PBEsol gives AlCdIr2 (space group P4/mmm) a cell volume per atom of 14.8 Å³/atom.
r2SCAN predicts that RhAsSe (space group P2_13) has a cell volume per atom of 17.7 Å³/atom.